Computed values

underdense amorphous InGaZnO4 of density 4.75 g/cm³, Zn atom (with a share of the trapped electrons; neighbours O at 1.92, 1.95 and 1.99 Å; nearest metal In at 2.68 Å; 1.59 Å from the defect) at an O vacancy (charge 0; the missing O was bonded to 1 In and 3 Zn; nearest metals Zn at 1.6 Å, In at 1.6 Å, Zn at 2.3 Å, Zn at 3.0 Å and Zn at 3.1 Å) by LAK on r2SCAN geometries (remark: such values missed their lab check; a learned potential made the glass; includes a lasting rearrangement of the glass) -> quadrupole coupling C_Q of ⁶⁷Zn -13.1 MHz, field-gradient asymmetry η 0.77